Computed values

Crystal & Symmetry & Functional & Remark & Maximum zone-center phonon frequency (no LO-TO splitting) [cm⁻¹] \\
\hline
orthorhombic SnGeO4 & Cmmm, no. 65 & PBEsol & without LO-TO splitting & 775 \\